First-principles data

We ran HSE06 with independent particles, at long wavelengths on HgCd$_{3}$Te$_{4}$ [No. 215] (wavelength: 830) and found that its long-wave refractive index by independent particles on HSE06's bands is 2.73 and its long-wave birefringence by independent particles on HSE06's bands is 0.000.
We ran HSE06 with independent particles, at long wavelengths on Rh(NO$_{3}$)$_{3}$ [No. 167] (wavelength: 589) and found that its long-wave refractive index by independent particles on HSE06's bands is 1.68 and its long-wave birefringence by independent particles on HSE06's bands is 0.235.